First-principles data

Task: estimate the r²SCAN result for triclinic BaAl2ZrO6 in P-1.
Answer: formation energy from the elements -3.44 eV/atom

Q: What does HSE06 give for monoclinic ScIrTe4 in P2/m?
A: The calculated band gap E_g is 0.00 eV.

Q: What does HSE06+D3 give for trigonal Cd(OH)Cl in P-3m1?
A: The calculated band gap E_g is 0.00 eV.

Q: What does HSE06 give for monoclinic AgCu2Ga3O6 in C2/m?
A: The magnetic moment is 0.00 μB/atom.

Q: What does r²SCAN give for monoclinic LuY4Co4Al3 in Pm?
A: The formation energy from the elements is -0.27 eV/atom.

Q: What does r²SCAN+rVV10 give for monoclinic Pt18Te17 in Cm?
A: The formation energy from the elements is -0.31 eV/atom.

Q: What does r²SCAN give for trigonal Zr4SeS7 in P3m1?
A: The D_calc is 3.78 g/cm3, the ΔE vs. competing phases is 1 meV per atom and the cohesive energy of the solid is 5.58 eV/atom.

Task: estimate the HSE06 result for monoclinic TiW2Si3O14 in C2.
Answer: calculated lowest direct bandgap 4.65 eV